crystal	symmetry	case	functional	remark	calculated smallest direct gap [eV]
ZnSrBaO<sub>3</sub>	Imm2, no. 44	-	DFT-PBEsol	-	0.959
BiSbI6	-	sheet	DFT-r2SCAN	-	2.688
SnGe<sub>3</sub>Si<sub>2</sub>N<sub>8</sub>	Pm, no. 6	shear strain of +3% between the [001] and [010] directions	HSE06@PBE	-	3.473
GeSi<sub>5</sub>	P3m1, no. 156	+1.5% equibiaxial strain in (0001)	MS2	-	1.771
Ga<sub>4</sub>TeSe<sub>2</sub>S	P3m1, no. 156	-3% equibiaxial strain in (0001)	PBE+D3(BJ)	-	0.555
SnTiBa<sub>2</sub>O<sub>6</sub>	Pmm2, no. 25	-	revTPSS	-	2.346
cubic perovskite AlYO<sub>3</sub>	-	-	DFT-PBEsol	-	3.367
Hf3SiO8	Immm	-0.8% uniaxial strain along [010]	HSE06@PBE	-	4.613
Cu<sub>5</sub>AuCl<sub>6</sub>	R3, no. 146	-	DFT-PBE	-	0.250
NbBiAg<sub>2</sub>O<sub>6</sub>	R-3, no. 148	-	DFT-PBE	doubtful: the gap is so narrow that the bands may be crossed or inverted	0.281
In<sub>4</sub>SiGe<sub>3</sub>O<sub>14</sub>	R-3m, no. 166	-	DFT-PBE	-	1.171
ordered Cs<sub>0.5</sub>Rb<sub>0.5</sub>Br	R-3m, no. 166	-	HSE06@PBE	-	5.304